{"compound": "CdInSbTe", "space_group": "R3m", "method": "AMSET without the carriers' screening of phonons (r²SCAN's bands fitted to HSE06's, with spin-orbit coupling)", "share of polar phonons in the pure crystal's scattering of holes at 600 K [%]": 89, "ratio of the best axis's peak power factor with holes at 600 K by AMSET to the worst axis's at that doping": 1.5, "peak power factor with holes at 600 K by AMSET along the best axis [μW/(cm K²)]": 19.6, "conductivity with 10¹⁹ holes per cm³ at 600 K by AMSET [S/cm]": 102, "mobility with 10¹⁹ holes per cm³ at 600 K by AMSET [cm²/(V s)]": 64}
{"compound": "Dy2Hg3", "space_group": "R-3m", "system": "(01-15) surface", "method": "r2SCAN", "surface energy [J/m2]": 0.87}
{"compound": "TaMo2Be2", "space_group": "P4/mbm", "system": "(211) surface", "method": "r2SCAN", "surface energy [J/m2]": 3.43}
{"compound": "CdAu2GeS4", "space_group": "Pna21", "system": "(011) surface", "method": "r2SCAN", "surface energy [J/m2]": 0.29}